When Li3CrNp2Se6 (C2/m) is calculated with r2SCAN, the formation enthalpy is -1.50 eV per atom.
We ran r2SCAN on Mg$_{3}$WIr$_{4}$ (P4/mmm) and found that its worst-axis resistivity scaling figure of merit ρ$_{0}$ × λ is 44.5 ×10⁻¹⁶ Ω m².
We ran r2SCAN+rVV10 on PuTe (Pm-3m) and found that its Pu 6d PDOS per atom integrated over occupied states is 2.2, its Pu 5f PDOS per atom integrated over occupied states is 5.6, its E$_{F}$-referenced center of mass of the occupied Pu 5f partial DOS is -0.85 eV, its Te 5s PDOS per atom integrated over occupied states is 1.5, its E$_{F}$-referenced center of mass of the occupied Te 5s partial DOS is -11.72 eV and its Te 5p PDOS per atom integrated over occupied states is 4.1.
When Ca$_{2}$NiCoN$_{2}$ (Pmmm) is calculated with r2SCAN, the elastic stiffness constant C$_{44}$ is 44.9 GPa, the elastic stiffness constant C$_{55}$ is 42.6 GPa and the elastic stiffness constant C$_{66}$ is 35.7 GPa.